Computed values

HSE06 predicts that ZrNb2WO4(AsO4)4 (space group P4, tetragonal) (carriers: holes) has a HSE06 hole effective mass along the lightest direction of 0.21 m_e, an assured HSE06 hole DOS effective mass of 3.41 m_e, a p-type Fermi surface complexity factor calculated with the HSE06 hybrid functional of 19.5, an assured valence-band Fermi surface complexity factor N_v*K* from HSE06 of 13.4 and a min[E_VB1(k) − E_VB2(k)] for the top two valence bands near the VBM (HSE06) of 0.25 eV.
HSE06 predicts that Cd2Zn3InGa4As5S5 (space group Pmm2) (carriers: holes) has a HSE06 hole effective mass along the lightest direction of 0.10 m_e, an assured HSE06 hole DOS effective mass of 0.58 m_e, a p-type Fermi surface complexity factor calculated with the HSE06 hybrid functional of 3.6, an assured valence-band Fermi surface complexity factor N_v*K* from HSE06 of 3.6 and a min[E_VB1(k) − E_VB2(k)] for the top two valence bands near the VBM (HSE06) of 0.48 eV.
HSE06 gives Ge31Si (space group P3m1) (carriers: holes) a HSE06 hole effective mass along the lightest direction of 0.37 m_e, a HSE06 hole effective mass along the heaviest direction of 0.44 m_e, an assured HSE06 hole DOS effective mass of 0.43 m_e, a p-type Fermi surface complexity factor calculated with the HSE06 hybrid functional of 1.2, an assured valence-band Fermi surface complexity factor N_v*K* from HSE06 of 1.2 and a min[E_VB1(k) − E_VB2(k)] for the top two valence bands near the VBM (HSE06) of 0.00 eV.
HSE06 gives HgVO3 (space group P-1, triclinic) (carriers: holes) a HSE06 hole effective mass along the lightest direction of 0.39 m_e, a HSE06 hole effective mass along the heaviest direction of 3.18 m_e, an assured HSE06 hole DOS effective mass of 1.22 m_e, a p-type Fermi surface complexity factor calculated with the HSE06 hybrid functional of 1.6, an assured valence-band Fermi surface complexity factor N_v*K* from HSE06 of 1.6 and a min[E_VB1(k) − E_VB2(k)] for the top two valence bands near the VBM (HSE06) of 1.23 eV.